First-principles data

Hf4InC2S (P-6m2)
functional: r2SCAN meta-GGA
CIE 1976 lightness: 74
CIELAB red-green coordinate a*: 1
CIE 1976 b* coordinate: 5
chroma in the CIE L*a*b* colour space: 5

LaCo2Al9 (I41/amd)
functional: r2SCAN meta-GGA
CIE 1976 lightness: 81
CIELAB red-green coordinate a*: 0.00
CIE 1976 b* coordinate: 4
chroma in the CIE L*a*b* colour space: 4

Rh5NiSc6 (Immm)
functional: r2SCAN meta-GGA
CIE 1976 lightness: 72
CIELAB red-green coordinate a*: 10
CIE 1976 b* coordinate: 19
chroma in the CIE L*a*b* colour space: 21

AuSe2 (P21/m)
functional: r2SCAN meta-GGA
CIE 1976 lightness: 75
CIELAB red-green coordinate a*: 0.00
CIE 1976 b* coordinate: 2
chroma in the CIE L*a*b* colour space: 2

SrAu2Sn2 (I4/mmm)
functional: r2SCAN meta-GGA
CIE 1976 lightness: 80
CIELAB red-green coordinate a*: 8
CIE 1976 b* coordinate: 16
chroma in the CIE L*a*b* colour space: 18

Ga4CaLi (P-6m2)
functional: r2SCAN meta-GGA
CIE 1976 lightness: 80
CIELAB red-green coordinate a*: 2
CIE 1976 b* coordinate: -1
chroma in the CIE L*a*b* colour space: 2

LaPtGaAl2 (I4mm)
functional: r2SCAN meta-GGA
CIE 1976 lightness: 79
CIELAB red-green coordinate a*: 1
CIE 1976 b* coordinate: 4
chroma in the CIE L*a*b* colour space: 4

ScTiRu2 (P4/mmm)
functional: r2SCAN meta-GGA
CIE 1976 lightness: 78
CIELAB red-green coordinate a*: -1
CIE 1976 b* coordinate: 1
chroma in the CIE L*a*b* colour space: 2